DFT results

r2SCAN predicts that Ta2W3 [No. 129] (nonmagnetic calculation) has a density of 18.25 g/cm³, an atomisation energy per atom of 8.05 eV/atom and a N(EF) of 0.521 per eV per atom.